At the PBEsol level, a film, in (100) orientation, of Rb2NaMnF6 (with a thickness of about 12 Å) shows a lattice constant a of 5.873 Å, a lattice constant b of 8.738 Å, a mean distance to the nearest neighbour of 2.143 Å and a height between the outermost atoms of 11.24 Å.

According to r2SCAN, the Hg_Cu defect in rhombohedral Ag3CuO2 (R-3m, #166) (1 in every 4 substituted) has a lattice constant a of 6.917 Å, a lattice constant c of 7.519 Å, a mean distance from the doped site to its 2 nearest neighbours of 2.107 Å and a change in volume per atom of 4.390 %.

At the r²SCAN+rVV10 level, monoclinic AuSb2S2 (P21/m, #11) shows a lattice constant a of 7.469 Å, a lattice constant b of 3.848 Å, a lattice constant c of 8.979 Å, a density of 7.072 g/cm³, a mean distance to the nearest neighbour of 2.516 Å and a β of the conventional cell of 113.3 °.

At the r2SCAN level, hexagonal Ca3ZnAl3Ge2 (P-62m, #189) shows a lattice constant a of 7.024 Å, a lattice constant c of 4.380 Å, a density of 3.655 g/cm³, a mean distance to the nearest neighbour of 2.808 Å and a shortest distance between two atoms of 2.737 Å.